Simulation summary

Q: What does HSE give for a Si vacancy with added H near the interface of SiO2 on the polar faces of 4H-SiC (d = 0.7 Å into 4H-SiC, interface 1: SiO2/Si-face 4H-SiC(0001)) (remark: one site in one model; a metastable level; the passivant doesn't stay bonded at the defect; the defect moves or rebonds away from this site; includes a wider rearrangement of the stack; its depth differs with its charge; a broken-symmetry spin state; this method missed its lab check)?
A: The transition level above valence band of 4H-SiC (+2/+1) is 1.24 eV.